## ZrIr2In(100) (I4/mmm, tetragonal), 4.3 Å slab
vdW-DF-C09 results
work function φ: 4.00 eV

## Sr2CuP2O8 (C2/m), (001) surface, 6.3 Å film
optB88-vdW results
remark: not the ground state
maximum local spin moment: 0.561 μ_B

## CsCuF3(101) (P4/mbm, tetragonal), 6.7 Å slab
r²SCAN+D3(BJ) results
maximum local spin moment: 0.769 μ_B

## ScBi4SbTe9 (Cm, monoclinic), nanosheet, number of layers: 2
HSE06+D3(BJ) results
computed E_gap: 1.09 eV

## Ti2ZnGe3, (110) thin film, ~8 Å thick, indexed on the ordered crystal's axes
HSE06 results
work function φ: 4.23 eV

## Ni4AuAl3 (P4/mmm), neutral Ni-on-Al antisite (site 3 of 3), 32-atom cell
PBEsol results
remark: doubtful: the average over energy may be far from the value at the Fermi level itself, and can even change the other way
mean density of states in a window of roughly ±0.4 eV centred on E_F: 0.548 states/eV per atom

## La2MoSTe4 (Pm)
rev-vdW-DF2 results
computed E_gap: 0.00 eV

## CaNiO3 (R-3c, rhombohedral), point defect Y_Ca, 1 of 8 replaced
HSE06 results
remark: doubtful: it includes the strain energy of another functional's geometry
ΔE_sub: -4.48 eV

## CaAs2 (Pnma), Si substituting for As (7-fold site), 1 in 16
PBEsol results
ΔE_sub: 0.81 eV

## Cu2Al5 (R-3m, rhombohedral), point defect Vac_Cu^{0}, supercell of 49 atoms, under aluminum-rich conditions
HSE06 results
remark: doubtful: it includes the strain energy of another functional's geometry
energy of formation: 0.66 eV

## Au2InAl3 (P-4m2, tetragonal), point defect Ge_In, 1 of 4 replaced
PBEsol results
mean density of states in a window of roughly ±0.4 eV centred on E_F: 0.287 states/eV per atom

## URh2Ge2 (P4/nmm, tetragonal)
mBEEF results
remark: not the ground state
net magnetic moment μ: 0.49 μB/atom

## Au2Ag3(010) (Immm, orthorhombic), 6.1 Å slab
r2SCAN results
mean NN distance: 2.866 Å
film thickness t from the outermost nuclear positions: 4.076 Å
minimum distance between any two atoms: 2.859 Å

## UWB4 (Cmmm), neutral U-on-W antisite, 24-atom cell
PBEsol results
remark: doubtful
total spin magnetic moment of the cell: 1.298 μ_B

## Rb4OBr2 (I4/mmm, tetragonal)
HSE06 results
computed minimum direct band gap: 1.734 eV

## Zr3O (R-3c), Pb substituting for Zr, 1 in 24
HSE06 results
mean density of states in a window of roughly ±0.4 eV centred on E_F: 0.388 states/eV per atom